Rh2Ge (Pnma) / DFT-r2SCAN / shear modulus: 75 GPa / Young's modulus: 203 GPa
HgAg2GeTe2S2 (C2) / r2SCAN+rVV10 / shear modulus: 14 GPa / Young's modulus: 37 GPa